{"formula": "Hf2TiN3", "sg": "Immm", "xc": "r²SCAN", "remark": "doubtful: it includes the strain energy of another functional's geometry", "mixing enthalpy with respect to Fm-3m HfN and Fm-3m TiN [meV atom⁻¹]": 4.124}
{"formula": "zinc cadmium oxide (ZnCd3O4)", "sg": "Pm-3m, #221", "xc": "PBE", "atomic volume [Å3/atom]": 12.9}
{"formula": "CSi2", "sg": "C2/m", "xc": "non-SCC DFTB (tight binding)", "atomic volume [Å3/atom]": 15.3}
{"formula": "cubic cadmium fluoride", "case": "(111) surface plane, film thickness 15.6 Å", "xc": "r²SCAN", "remark": "doubtful", "vertical distance between the film's topmost and bottommost nuclei [angstrom]": 14.09}
{"formula": "CdSnS3", "sg": "R3m", "case": "sheet, 3 layers", "xc": "PBE+D3(BJ)", "cleavage energy [J m-2]": 0.48}
{"formula": "hafnium zirconium sulfide (HfZrS4)", "sg": "C2/m, #12", "xc": "PBE+D3(BJ)", "heat of formation [eV atom⁻¹]": -1.68}
{"formula": "TaMoS4", "sg": "P-6m2", "case": "Re substituting for Mo, under -1.2% of biaxial strain in the (0001) plane, 1 in 4", "xc": "PBE+D3(BJ)", "D(E) averaged from about 0.4 eV below to about 0.4 eV above EF [states/eV per atom]": 0.407}
{"formula": "GeSi5", "sg": "I-4m2, #119", "case": "magnesium dopant on a silicon site (site 2 of 3), 1 out of 25", "xc": "PBEsol", "lattice parameter a [angstrom]": 3.903, "unit cell dimension c [angstrom]": 16.41, "mean dopant-site bond length (CN = 4) [angstrom]": 2.569, "ΔV_atom/V_atom [%]": 1.898}
{"formula": "rock-salt vanadium carbide", "case": "neutral hydrogen in an interstitial position, 32-site supercell, μ_V at the V-rich limit", "xc": "PBEsol", "ΔEf [eV]": 1.49}
{"formula": "barium tantalum oxide (BaTa3O6)", "sg": "R3m, #160", "xc": "PBEsol", "lattice parameter a [angstrom]": 12.18, "unit cell dimension c [angstrom]": 2.850}
{"formula": "lead cadmium telluride (PbCdTe2)", "sg": "R3m, #160", "xc": "MACE-MPA-0+D3(BJ) (machine-learned potential)", "remark": "doubtful: it relaxed to a cell whose proportions differ from the given one's by over 8%", "elastic stiffness c44 [GPa]": 2.49, "Poisson's ratio (Voigt–Reuss–Hill average)": 0.378}
{"formula": "CuAlPBr", "sg": "R3m, #160", "case": "nanosheet, 1-layer-thick film", "xc": "rev-vdW-DF2", "D(E) averaged from about 0.2 eV below to about 0.2 eV above EF [states/eV per atom]": 0.506}
{"formula": "L10 NiFe", "case": "(110) surface plane, film thickness 10.5 Å", "xc": "PBE", "work function Φ [eV]": 4.32}
{"formula": "In3GaSe3S", "sg": "P3m1", "case": "neutral Ga vacancy, 32-atom cell", "xc": "PBE+D3(BJ)", "remark": "doubtful: the moment doesn't fit the electron count, so bands are partly filled on this k-mesh", "cell spin magnetic moment [Bohr magnetons]": 0.558, "largest local spin magnetic moment μ_spin [Bohr magnetons]": 0.037}
{"formula": "gamma-CuBr", "sg": "F-43m", "case": "(110) surface, 7.9 Å film", "experimental value": "bulk CuBr (zinc blende, F-43m): band gap 3.07 eV (0 K, direct)", "xc": "PBEsol", "theoretical lowest direct bandgap [eV]": 1.138}
{"formula": "AlB3P4", "sg": "P-43m", "xc": "revPBE+D3", "atomic volume [Å3/atom]": 13.8}
{"formula": "SnSi3C2Ge2", "sg": "P3m1, #156", "xc": "PW91", "remark": "doubtful", "D(E) averaged from about 0.4 eV below to about 0.4 eV above EF [states/eV per atom]": 0.105}
{"formula": "NbIrSi", "sg": "Pnma", "case": "(001) surface, 14.5 Å film", "xc": "PET-OMAD-S (machine-learned potential)", "specific surface energy [J m-2]": 2.88}
{"formula": "Sb4SeTe5", "sg": "Cm, #8", "case": "(010) surface plane, film thickness 8.5 Å", "xc": "PBE+D3(BJ)", "electron affinity (EA) [eV]": 3.85}
{"formula": "TaSnS2", "sg": "P63/mmc", "case": "Se substituting for S, 1 in 16", "xc": "SevenNet-l3i5 (machine-learned potential)", "substitution energy [eV]": 0.48}
{"formula": "molybdenum vanadium sulfide (MoVS4)", "sg": "P-3m1, #164", "xc": "r²SCAN", "D(E) averaged from about 0.4 eV below to about 0.4 eV above EF [states/eV per atom]": 0.143, "spin polarization near the Fermi level [%]": -34.16, "largest local spin magnetic moment μ_spin [Bohr magnetons]": 0.971}
{"formula": "sodium lithium oxide (Na3LiO2)", "sg": "Pn-3m, #224", "xc": "LDA", "heat of formation [eV atom⁻¹]": -1.49}
{"formula": "titanium iridium bromide (TiIrBr6)", "sg": "C2/c, #15", "xc": "rev-vdW-DF2", "heat of formation [eV atom⁻¹]": -1.00}
{"formula": "KFeSe2", "sg": "C2/c", "xc": "PBEsol", "theoretical largest Eg near the Fermi energy [eV]": 0.299, "theoretical energy separation between the highest filled and lowest empty states [eV]": 0.299}